Crystal & Symmetry & System & Functional & Shortest Au–N separation, defect charge -1 [Å] & off-center displacement of Au (charge state -1) [Å] & Shortest Au–N separation, defect charge -2 [Å] & off-center displacement of Au (charge state -2) [Å] \\
\hline
ordered Ga0.125Al0.875N & Cm & Au atom occupying a Ga lattice site (Au(Ga)), atomically ordered alloy & r2SCAN & 2.18 & 0.17 & 2.20 & 0.25 \\